Computed values

r2SCAN run on CrNi6Pt2 [No. 12] finished: resistivity times mean free path along worst axis = 15.9 ×10⁻¹⁶ Ω m², spin polarisation of current = 9 %
r2SCAN run on Pd2Au2Zn7 [No. 12] finished: resistivity times mean free path along worst axis = 16.6 ×10⁻¹⁶ Ω m²
r2SCAN run on Ti6TaIn [No. 166] finished: resistivity times mean free path along worst axis = 21.9 ×10⁻¹⁶ Ω m², spin polarisation of current = -2 %
r2SCAN run on ZrPd2Au2 [No. 12] finished: resistivity times mean free path along worst axis = 20.6 ×10⁻¹⁶ Ω m²
r2SCAN run on MoNi3P2 [No. 26] finished: resistivity times mean free path along worst axis = 64.6 ×10⁻¹⁶ Ω m²
r2SCAN run on Mn6AlSi [No. 123] finished: resistivity times mean free path along worst axis = 19.9 ×10⁻¹⁶ Ω m², spin polarisation of current = -54 %
r2SCAN run on CaLaGa2 [No. 38] finished: resistivity times mean free path along worst axis = 35.9 ×10⁻¹⁶ Ω m²
r2SCAN run on Ba3Ag3Ga [No. 12] finished: resistivity times mean free path along worst axis = 54.9 ×10⁻¹⁶ Ω m²
r2SCAN run on CaPt8P2 [No. 12] finished: resistivity times mean free path along worst axis = 24.5 ×10⁻¹⁶ Ω m²
r2SCAN run on Mg2Au4AlSn [No. 166] finished: resistivity times mean free path along worst axis = 12.9 ×10⁻¹⁶ Ω m²
r2SCAN run on Y3Ru2Pt [No. 123] finished: resistivity times mean free path along worst axis = 18.7 ×10⁻¹⁶ Ω m²
r2SCAN run on VCuSi [No. 62] finished: resistivity times mean free path along worst axis = 59.8 ×10⁻¹⁶ Ω m²